Calculated properties

When H adatom on a freestanding TiS$_{3}$ monolayer is calculated with r²SCAN+rVV10 + SOC (remark: a carrier spreads over the cell; the same atoms are lower as another defect; such values missed their lab check), the (-/0) acceptor level above the valence band is 0.68 eV, the (-/0) acceptor level below the conduction band is -0.16 eV and the (0/-1) transition level referenced to vacuum is -4.91 eV. When the etch step (*O)2SiF(OH) + HF(g) + NH3(g) → (*O)2SiF2 + H2O(g) + NH3(g) (HF replacing OH, with NH3 as the proton's relay) on α-quartz SiO$_{2}$(0001) surface with 9.7 geminal OH groups per nm² (computational cell spanning 1.44 nm² in the surface plane) is calculated with RPBE//r²SCAN+rVV10 (remark: not checked against measurements; a proton is already shared or passed in the adsorbed state), the total binding energy of the two coadsorbed reactants relative to the free molecules and surface (negative if bound) is -0.68 eV.